Computed values

Q: What does r2SCAN give for an O atom (bonded to 1 Ga and 2 Zn; 2.80 Å from the defect) at an O vacancy holding one H (charge +1; as H on metal; the missing O was bonded to 1 Ga and 3 Zn; nearest metals Ga at 1.9 Å, Zn at 2.1 Å, Zn at 2.7 Å, Ga at 2.8 Å and Zn at 3.1 Å) in a-GaZnO (Ga:Zn = 1:1) (remark: not checked against measurements; a learned potential made the glass; without the cell's charged background, about 0.2 eV higher per unit of positive charge; with the core hole its sign may differ)?
A: The initial-state ΔBE(O 1s) vs. the O mean in the defect-free film is -0.40 eV and the initial-state O 1s core-level binding energy shift relative to the same atom in the defect-free structure is 0.09 eV.

Q: What does G0W0@ωB97X-D3(BJ)//ωB97X-D3(BJ) give for gaseous YCl2Br (name: bromodichloroyttrium) (remark: not checked against measurements)?
A: The negative of the energy of occupied level 7 relative to vacuum, counted from the highest, degenerate levels grouped is 23.3 eV, the negative of the energy of occupied level 8 relative to vacuum, counted from the highest, degenerate levels grouped is 24.2 eV and the negative of the energy of occupied level 9 relative to vacuum, counted from the highest, degenerate levels grouped is 34.3 eV.

Task: estimate the HSE06 result for a germanium substitutional on yttrium neighboring a fluorine substitutional on oxygen (Ge_Y–F_O) in cubic yttrium oxide (space group Ia-3) (in its lowest form at each charge) (remark: its two charges lie on unlike sites or axes; not checked against measurements).
Answer: ε(0/−) − Ev 4.73 eV, linear pressure coefficient of ε(0/-1) − E_VBM 16 meV/GPa and pressure coefficient of EC − ε(0/-1) 13 meV/GPa

Q: What does B3LYP-D4/C-PCM give for the third transition state in the aqueous cleavage of the Ge-Ge bond of Ge(GeH3)(OH)2-GeH3 (a cluster model of germanium) by HF (6 further explicit waters, etchant at 1 mol/L, associative path; at this point: H transfer)?
A: The Ge–Ge distance to the leaving group is 6.166 Å and the magnitude of the unstable-mode frequency is 750 cm^-1.

Q: What does RPBE//rev-vdW-DF2 give for the reaction Si3H8* → SiH3SiH2* + SiH3* on Ru/Si-terminated CsCl-type RuSi(110) precovered with 6.2 CO per nm² (0.97 nm² cell) (remark: not checked against measurements; it may split as it lands)?
A: The ΔE of reaction with adsorbates at infinite separation is -0.64 eV.

Q: What does PBEsol on r2SCAN geometries give for an extra Zn atom in amorphous Ru46W28N26 (relaxed from the largest voids, mean over sites) (remark: not checked against measurements; a learned potential made the glass; the glass settled further at some sites; an estimate, as the glass settled further at some sites)?
A: The dissolution energy relative to bulk Zn is -0.01 eV.

Q: What does LDA + Kubo-Greenwood on PBEsol geometries give for randomly distributed substitutional In on Al sites in tetragonal copper dialuminide (space group I4/mcm) (24.8 per 100 lattice sites, or 37% of the Al sites, atoms at rest, averaged over directions)?
A: The residual electrical resistivity is 5.2 μΩ-cm and the residual resistivity per unit defect concentration is 0.21 μΩ cm per % of sites.

Task: estimate the rev-vdW-DF2 result for Nb substituting for one Ti atom 4.2 Å beneath the Si-terminated (021) surface of C49-TiSi2 (axes a < c < b) (remark: this method missed its lab check on pure metals; the real surface would probably be partly covered by its own adatoms).
Answer: ΔE_sub (Nb from Nb(s), Ti to Ti(s)) 0.25 eV and ΔE_seg (this site minus the equivalent site at 4.5 Å depth) -0.06 eV

Q: What does HSE06 ΔSCF on r2SCAN+rVV10 geometries give for a surface O atom (bonded to H and Hf, and to Si of the adsorbate; donating an H bond to Br; 0.1 Å above the adsorbate-free surface's top heavy atom) beside reacted SiBr4 (split into Br3Si (on Hf and O) and Br (on Hf)) on hydroxylated m-HfO2(-111) with terminal and bridging OH coverages of 2.3 and 2.3 nm⁻² (coverage 0.76 per nm²) (remark: its lab check passed, but had no case like this; other products may be lower)?
A: The O 1s binding energy (referenced to the vacuum level of the adsorbate-free surface, calibrated to one measured line) is 537.65 eV and the O 1s chemical shift referenced to the substrate's own O 1s line is 2.45 eV.

Q: What does r2SCAN with semicore states give for an O atom (bonded to 3 In and 1 Ga at 2.13 to 2.19 Å) in a-InGaO (In:Ga = 2:1) (defect-free, quenched sample 8) (remark: such values missed their lab check; a learned potential made the glass; the sign means little, as η is near 1)?
A: The ¹⁷O NMR quadrupolar coupling parameter C_Q is 3.29 MHz.

Task: estimate the ωB97X-D3(BJ) result for the transition state of the gas-phase protolysis MoO2BrI + HI → MoO2I2 + HBr (singlet path).
Answer: abs(ν_imag) 540 cm^-1 and net charge of the first reactant fragment from Hirshfeld population analysis -0.11 e

Task: estimate the HSE06 result for a calcium substitutional on aluminum (Ca_Al) in alpha-alumina (charge +2, spin 3/2, about C3 symmetry, nucleus: O with 4 Al at 1.85 to 1.99 Å, 2.65 Å from the atom with the most spin, mean of 3 alike) (remark: the ground state is unsure).
Answer: isotropic ¹⁷O HFCC -0.89 MHz, ¹⁷O anisotropic hfi parameter (A∥ − a)/2 -1.31 MHz, eQV_zz/h at the ¹⁷O nucleus 2.15 MHz, electric field gradient asymmetry parameter 0.55, Voronoi atomic spin population ρ 0.020 electrons and p contribution to the site's PAW-sphere spin magnetisation 0.018 electrons